Computed values

formula  symmetry  system  method  remark  ⁹¹Zr Fermi contact term A_iso [MHz]
monoclinic zirconium(IV) oxide  P21/c  defect pair of Zr-site Sc and O-site C (Sc_Zr–C_O), charge +1, spin 1, on the O site with 3 Zr at a mean 2.09 Å, about C1 symmetry, nucleus: Zr with 6 O at 2.10 to 2.23 Å and 1 C at 2.37 Å, 2.37 Å from the atom with the most spin  PBEsol on HSE06 geometries  the isotropic part is numerically unsure by about 3 MHz; the isotropic part lacks core polarization  -33.9
HfZrO4  Pc  S on O's site, polar orthorhombic phase, Hf and Zr in alternate (001) planes, charge -1, spin 1/2, on the O site with 1 Hf and 2 Zr at a mean 2.11 Å, about C1 symmetry, nucleus: Zr with 6 O at 2.10 to 2.38 Å and 1 S at 2.37 Å, with the most spin  DD-PBE0 on HSE06 geometries  hardly checked against measurements for such a metal; much of the isotropic part may be the PAW potential's error; the isotropic part is numerically unsure by about 3 MHz; the orbital term is left out, and may be large; the isotropic part lacks core polarization  71.1